Within LDA (VWN), InCl (I4/mmm) is found to have an electron band mass of 0.41 m₀.

Within PBE, Mg₂CdZn₂O₅ (R3m) (ordered R3m structure with 30% unlike-atom pairs) is found to have an electron band mass of 0.23 m₀.

Within vdW-DF-cx, BiInO₃ (C2/m) is found to have an electron band mass of 0.28 m₀.

Within LDA, Ge₂Bi₂Te₅ (R3m) (biaxially strained by +0.75% in the (0001) plane) (remark: doubtful: the gap is so narrow that the bands may be inverted) is found to have an electron band mass of 0.17 m₀.